DFT results

compound; space group; functional; result
Cu2HgSnTeS3; Cm; r2SCAN; "elastic constant (C11) 104 GPa; elastic constant (C12) 33.3 GPa; elastic constant (C13) 53.8 GPa; elastic constant (C22) 97.7 GPa; elastic constant (C23) 55.1 GPa; elastic constant (C33) 83.8 GPa"
calcium vanadium oxide CaVO3; No. 15; r²SCAN+U; "Neel temperature 143 K; mean field temperature 180 K; Curie Weiss temperature 27 K; magnon bandwidth 134 meV; fastest magnon speed 28 km/s"